DFT results

According to r2SCAN, a (001) surface slab of Ge2 Th1 (with a thickness of about 10 Å) has a density of states within about 0.2 eV of the Fermi level of 0.537 states/eV per atom.
At the RPBE level, B2 C1 Ni2 Y1(1 0 0) (space group I4/mmm) (5.3 Å thin film) shows a density of states within about 0.2 eV of the Fermi level of 0.515 states/eV per atom.
According to r2SCAN, bcc Au has a density of states within about 0.2 eV of the Fermi level of 0.266 states/eV per atom and a mean Fermi velocity of 14.91 10⁵ m/s.
At the PBE level, Ge1 Si3 Ti1 Zr1(1 0 0) (space group C2) (8.6 Å thin film) shows a density of states within about 0.2 eV of the Fermi level of 0.447 states/eV per atom.
According to revPBE, rock salt InN (space group Fm-3m) (remark: doubtful) has a density of states within about 0.2 eV of the Fermi level of 0.014 states/eV per atom.
According to optB88-vdW, Co1 Ge1 Ir1 Si1(1 0 0) (space group P2_1) (18.4 Å thin film) has a density of states within about 0.2 eV of the Fermi level of 0.576 states/eV per atom.
According to AM05, Sc1 Zn3(0001) (space group P6_3/mmc) (4.4 Å thin film) (remark: doubtful) has a density of states within about 0.2 eV of the Fermi level of 1.123 states/eV per atom.
At the vdW-DF-cx level, rock salt NiO (remark: not the ground state) shows a density of states within about 0.2 eV of the Fermi level of 0.808 states/eV per atom, a mean Fermi velocity of 3.175 10⁵ m/s, a spin polarisation near the Fermi level of -12.48 % and a largest spin moment on one atom of 1.248 μB. Experimentally, it has an ordered moment of 2 μB (rock salt, for Ni).